Computed values

[one-shot HSE06 on r²SCAN+rVV10 orbitals and geometries] Pca2_1 Hf0.5Zr0.5O2 (111) slab in vacuum (5 cation layers), polar axis c, Hf and Zr in alternate planes, in-plane lattice relaxed, with areas as cut, bare (remark: not checked against measurements): energy of the crystal that it was cut from relative to the bulk monoclinic (P21/c) phase = 66.1 meV per cation